Computed values

Within PBE+D3, Ge4N4OS [Cm] (+2% uniaxial strain along [010]) (remark: doubtful) is found to have a hole mass (harmonic mean over directions) of 2.071 m_e.
Within BLYP+U, Li2TaNbO6 [P4/m] (remark: doubtful) is found to have a hole mass (harmonic mean over directions) of 1.918 m_e.
Within mBJ, magnesium titanate [I4/mcm] (remark: doubtful) is found to have a hole mass (harmonic mean over directions) of 0.812 m_e.
HfSnSi2O8 [Pm] (+3% biaxial strain parallel to (001), zero out-of-plane strain) was studied in r2SCAN meta-GGA, where its hole mass (harmonic mean over directions) equals 1.795 m_e.
Within r2SCAN+rVV10, HfPtS4 [P2/m] (-3.6% isotropic strain within the (100) plane) is found to have a hole mass (harmonic mean over directions) of 0.631 m_e, an energy relative to the unstrained cell of 28.88 meV/atom and a mean in-plane stress, positive in tension of -6.370 GPa.
Within r2SCAN+rVV10, InGaSe2 [P3m1] is found to have a hole mass (harmonic mean over directions) of 0.232 m_e.
Within revPBE, LiCaBi [F-43m] is found to have a hole mass (harmonic mean over directions) of 1.101 m_e.
Within optB88-vdW, Cd2SSe [P3m1] (+0.5% isotropic strain within the (0001) plane) (remark: doubtful: the differences between the cells may be largely numerical noise or rounding) is found to have a hole mass (harmonic mean over directions) of 0.227 m_e.
Within r2SCAN meta-GGA, thortveitite-type Mg2As2O7 [C2/m] (+1% uniaxial strain along [100]) (remark: doubtful) is found to have a hole mass (harmonic mean over directions) of 1.351 m_e.
HgZn7SeTe7 [Pm] ([001] axis strained uniaxially by -1%) was studied in r2SCAN meta-GGA, where its hole mass (harmonic mean over directions) equals 0.271 m_e, its energy relative to the unstrained cell equals 0.774 meV/atom and its uniaxial stress, positive in tension equals -0.841 GPa.
HgZn3S2Se2 [Pmm2] was studied in GGA-PBEsol, where its hole mass (harmonic mean over directions) equals 0.204 m_e, its shear modulus (Hill average) equals 25.46 GPa, its Young's modulus (Hill average) equals 67.82 GPa, its Poisson's ratio (Hill average) equals 0.332 and its longitudinal speed of sound in a polycrystal equals 4.187 km/s.
Within RPBE, Zn2STe [R3m] is found to have a hole mass (harmonic mean over directions) of 0.212 m_e, a shear modulus (Hill average) of 22.78 GPa, a Young's modulus (Hill average) of 59.23 GPa, an elastic constant C11 of 82.81 GPa and an elastic constant C12 of 32.46 GPa.